Calculated properties

Q: What does DFT-PBEsol give for Al2Cu3Hf2Ni (P3m1, #156) (remark: without LO-TO splitting)?
A: The highest optical phonon frequency at Γ is 341 cm⁻¹.

Q: What does r2SCAN+rVV10 give for Cu2O3Zn (Pmmn, #59)?
A: The ΔHf is -1.0 eV per atom.

Task: estimate the DFT-r2SCAN result for ordered Mg0.5Cd0.5Te0.5Se0.5 (Cc, #9).
Answer: average electron effective mass 0.16 mₑ

Task: estimate the DFT-r2SCAN result for FeNi2(101) surface (I4_1/amd, #141) (10.3-Å-thick slab).
Answer: surface energy per unit area 2.6 J/m^2

Task: estimate the PET-MAD-S 1.6 (machine-learned potential) result for the (010) surface of SrAgAl2Si (Imm2) (8.8 Å film).
Answer: surface energy per unit area 1.0 J/m^2

Q: What does optB86b-vdW give for NiTa(001) surface (P4/nmm, #129) (17.3-Å-thick slab)?
A: The E_vac − EF is 4.7 eV.

Task: estimate the DFT (LDA) result for a neutral Nb vacancy (Vac_Nb) (site 3 of 3) in N4Nb3V (P3m1, #156) (cell size N_atoms = 32).
Answer: density of states within about 0.4 eV of the Fermi energy 0.563 states/eV per atom

Q: What does DFT (LDA) give for the (0001) surface of HfGe2 (P6222) (7.0 Å film)?
A: The E_vac − EF is 4.1 eV.

Q: What does HISS give for Cs2Pd3S4(110) surface (Fmmm, #69) (5.4-Å-thick slab)?
A: The ionization energy is 3.8 eV.

Task: estimate the DFT-r2SCAN result for Zn on the Hg site (Zn_Hg) (site 1 of 2) in AlHg2LiSe4 (I-4, #82) (1-in-10 replacement).
Answer: unit-cell edge length a 5.895 Å, lattice parameter c 11.80 Å, mean dopant–neighbour distance over the 4 closest atoms 2.475 Å and relative change in volume per atom -1.314 %

Q: What does vdW-DF2 give for Ir3Pt (I4/mmm, #139)?
A: The theoretical band gap is 0.0 eV.

Task: estimate the DFT-PBEsol result for the (100) surface of BaMn2Ge2 (I4/mmm) (6.0 Å film).
Answer: nearest-neighbor distance averaged over all atoms 2.535 Å, separation of the film's two opposite outermost atomic planes 4.516 Å and minimum atomic pair distance r_min 2.314 Å

Q: What does DFT-r2SCAN give for the (100) surface of TiMo2Al2 (P4/mbm) (13.5 Å film)?
A: The E_vac − EF is 4.2 eV.

Q: What does vdW-DF-C09 give for Te on the Br site (Te_Br) (site 1 of 2) in Br6CaGeNa2 (R3, #146) (1-in-18 replacement)?
A: The theoretical largest Eg near the Fermi energy is 2.561 eV and the theoretical electronic gap between occupied and empty levels is 0.176 eV.

Task: estimate the DFT-HSE06 result for Mo2Nb3W3(100) surface (Immm, #71) (9.0-Å-thick slab).
Answer: density of states within about 0.2 eV of the Fermi energy 0.511 states/eV per atom

Task: estimate the DFT (LDA) result for Cs2F5MoO(100) surface (I4mm, #107) (12.9-Å-thick slab) (remark: doubtful: it includes the strain energy of another functional's geometry).
Answer: surface energy per unit area 0.2 J/m^2